Computed values

CH$_{3}$OH on Ru(0001) precovered with 1.3 ethylbenzene molecules per nm², 1.59 nm² cell, PhEt: ethylbenzene | RPBE//rev-vdW-DF2 (remark: the same calculation in rev-vdW-DF2 missed its lab check on clean surfaces) | adsorption energy (negative if bound) 0.03 eV
CO$_{2}$ adsorbed on the α-cristobalite SiO$_{2}$ (101) surface (4.9 single silanols nm⁻²), adsorbed as the whole molecule, 0.61 per square nanometre | rev-vdW-DF2//r2SCAN+rVV10 (remark: the same calculation in r2SCAN+rVV10 missed its lab check) | adsorption energy (negative if bound) -0.24 eV
Ga$_{2}$Cl$_{6}$ adsorbed on hydroxylated α-Al$_{2}$O$_{3}$(0001) with 15.3 × 10¹⁴ bridging OH per cm², adsorbed as the whole molecule, 0.73 per square nanometre | ωB97M-V//r2SCAN+rVV10 (remark: not checked against measurements; partly dissociated, with a bond stretched by over 18%; at best metastable, as a reacted form is lower in r2SCAN+rVV10) | adsorption energy (negative if bound) -2.63 eV
W(NtBu)2(NMe2)2 adsorbed on Si(100)-(2×1), with one H on each dimer atom, coverage 0.42 per nm², intact | RPBE-D3//r2SCAN+rVV10 (remark: not checked against measurements) | adsorption energy (negative if bound) -0.64 eV